{"compound": "Hf3ScTi4Sb4", "space_group": "I4mm", "method": "r2SCAN+SOC", "cell volume per atom [Å³/atom]": 20.2}
{"compound": "CdWN2", "space_group": "P63mc", "method": "PET-OMat-S (machine-learned potential)", "isotropic shear modulus μ (Hill approximation) [GPa]": 84.63, "Hill-averaged Young's modulus [GPa]": 218.7, "C11 [GPa]": 369.7, "C12 [GPa]": 124.2, "C13 [GPa]": 75.59, "C33 [GPa]": 304.0}
{"compound": "ZrTi2TaGe2", "space_group": "P4mm", "method": "PET-OMat-S (machine-learned potential)", "bulk elastic modulus [GPa]": 141}
{"compound": "TaNiGa", "space_group": "I4mm", "method": "r2SCAN+rVV10", "mean density of states in a window of roughly ±0.2 eV centred on E_F [states/eV per atom]": 0.478, "average Fermi velocity [10⁵ m/s]": 5.045, "direction-averaged Drude plasma frequency [eV]": 5.079, "unscreened plasma energy in the basal plane [eV]": 5.011, "ħω_p,c [eV]": 5.213, "(ρλ)_avg over directions [10⁻¹⁶ Ω m²]": 10.69}
{"compound": "AgPdH3", "space_group": "P63/mmc", "system": "on the lattice of KPdH3", "method": "hybrid DFT (HSE06)", "calculated energy band gap [eV]": 0.00}
{"compound": "VWGe", "space_group": "P-62m", "method": "DFT (PBEsol)", "mean density of states in a window of roughly ±0.2 eV centred on E_F [states/eV per atom]": 0.614, "isotropic shear modulus μ (Hill approximation) [GPa]": 78.27, "Hill-averaged Young's modulus [GPa]": 210.6, "C11 [GPa]": 343.4, "C12 [GPa]": 206.2, "C13 [GPa]": 167.4}
{"compound": "Ag2CuAl6", "space_group": "P-3m1", "method": "DFT (PBEsol)", "C33 [GPa]": 168.6, "C44 [GPa]": 43.93, "Hill-averaged Poisson ratio": 0.307, "longitudinal sound speed in the polycrystalline material [km s⁻¹]": 5.735, "transverse elastic wave velocity in the polycrystal [km s⁻¹]": 3.025, "Debye characteristic temperature from elastic data [K]": 388.8}
{"compound": "Ba3Hg2Cd2As4", "space_group": "P-3m1", "method": "DFT (PBEsol)", "E_f [eV per atom]": -0.67}
{"compound": "CaMnF6", "space_group": "R-3m", "method": "N12", "max. atomic spin moment m_s [μ_B]": 2.622}
{"compound": "Cd2Hg2S3Te", "space_group": "Pc", "method": "HISS", "harmonic mean of the directional hole effective masses [m0]": 0.329, "mixing energy relative to Hg4S3Te and Cd4S3Te in the Pmn21 structure [meV per atom]": 1.252}
{"compound": "Ag2CdSiS4", "space_group": "Pmn21", "method": "PET-OMat-S (machine-learned potential)", "E_f [eV per atom]": -0.47}
{"compound": "WTiMo2S8", "space_group": "P-6m2", "method": "rev-vdW-DF2", "E_f [eV per atom]": -1.11}